Calculated properties

1. CH3CH2CH3 adsorbed on Rh(100): detailed balance with unit sticking on r2SCAN+rVV10//rev-vdW-DF2 (remark: the same calculation in rev-vdW-DF2 missed its lab check on binding energies) log10 of the rate constant for desorption in s⁻¹ at 200 °C 9.0, log10 of the rate constant for desorption in s⁻¹ at 300 °C 10.0, log10 of the rate constant for desorption in s⁻¹ at 400 °C 10.7
2. AlBr2Cl adsorbed on Al-terminated D023-ZrAl3(110): detailed balance with unit sticking on optB88-vdW//rev-vdW-DF2 (remark: the same calculation in rev-vdW-DF2 missed its lab check on binding energies) log10 of the rate constant for desorption in s⁻¹ at 200 °C -6.5, log10 of the rate constant for desorption in s⁻¹ at 300 °C -2.4, log10 of the rate constant for desorption in s⁻¹ at 400 °C 0.4
3. HN(CH3)2 adsorbed on Al/Cu-terminated θ-CuAl2(101): detailed balance with unit sticking on RPBE//rev-vdW-DF2 (remark: the same calculation in rev-vdW-DF2 missed its lab check on binding energies) log10 of the rate constant for desorption in s⁻¹ at 200 °C 12.7, log10 of the rate constant for desorption in s⁻¹ at 300 °C 13.3, log10 of the rate constant for desorption in s⁻¹ at 400 °C 13.7
4. Mo(N(CH3)2)4 adsorbed on Si-terminated tetragonal MoSi2(112): detailed balance with unit sticking on rev-vdW-DF2 (remark: this method missed its lab check on binding energies; some starts fell apart, so it may be short-lived) log10 of the rate constant for desorption in s⁻¹ at 200 °C -8.6, log10 of the rate constant for desorption in s⁻¹ at 300 °C -3.1, log10 of the rate constant for desorption in s⁻¹ at 400 °C 0.7
5. SiI3N(CH3)2 adsorbed on Si/Ti-terminated C54-TiSi2(131) (axes a < b < c): detailed balance with unit sticking on r2SCAN+rVV10//rev-vdW-DF2 (remark: the same calculation in rev-vdW-DF2 missed its lab check on binding energies; an adsorbed state has a lower form, perhaps behind a barrier; some starts fell apart, so it may be short-lived) log10 of the rate constant for desorption in s⁻¹ at 200 °C -0.2, log10 of the rate constant for desorption in s⁻¹ at 300 °C 2.9, log10 of the rate constant for desorption in s⁻¹ at 400 °C 5.1
6. NH3 on Al/Cu-terminated η2-CuAl(001) (axis setting b < c < a): detailed balance with unit sticking on r2SCAN+rVV10//rev-vdW-DF2 (remark: the same calculation in rev-vdW-DF2 missed its lab check on binding energies) log10 of the rate constant for desorption in s⁻¹ at 200 °C 3.2, log10 of the rate constant for desorption in s⁻¹ at 300 °C 5.3, log10 of the rate constant for desorption in s⁻¹ at 400 °C 6.7
7. AlH2Cp adsorbed on Al-terminated NiAl(100): detailed balance with unit sticking on r2SCAN+rVV10//rev-vdW-DF2 (remark: the same calculation in rev-vdW-DF2 missed its lab check on binding energies; an adsorbate's ring lies on the surface, and has nearly left its metal) log10 of the rate constant for desorption in s⁻¹ at 200 °C -19.9, log10 of the rate constant for desorption in s⁻¹ at 300 °C -12.9, log10 of the rate constant for desorption in s⁻¹ at 400 °C -8.0
8. Ru(acac)2(CO)2 adsorbed on Ru(10-15), acac: acetylacetonate: detailed balance with unit sticking on optB88-vdW//rev-vdW-DF2 (remark: the same calculation in rev-vdW-DF2 missed its lab check on binding energies; some starts fell apart, so it may be short-lived) log10 of the rate constant for desorption in s⁻¹ at 200 °C -16.3, log10 of the rate constant for desorption in s⁻¹ at 300 °C -9.7, log10 of the rate constant for desorption in s⁻¹ at 400 °C -5.1
9. AlH2(EtCp) adsorbed on Al-terminated Ni2Al3(10-11): detailed balance with unit sticking on r2SCAN+rVV10//rev-vdW-DF2 (remark: the same calculation in rev-vdW-DF2 missed its lab check on binding energies; an adsorbate's ring lies on the surface, and has nearly left its metal) log10 of the rate constant for desorption in s⁻¹ at 200 °C -8.6, log10 of the rate constant for desorption in s⁻¹ at 300 °C -3.4, log10 of the rate constant for desorption in s⁻¹ at 400 °C 0.1
10. Al(C2H5)Cl2/RuAl(110) with mixed Al/Ru termination: detailed balance with unit sticking on rev-vdW-DF2 (remark: this method missed its lab check on binding energies) log10 of the rate constant for desorption in s⁻¹ at 200 °C -6.6, log10 of the rate constant for desorption in s⁻¹ at 300 °C -2.3, log10 of the rate constant for desorption in s⁻¹ at 400 °C 0.6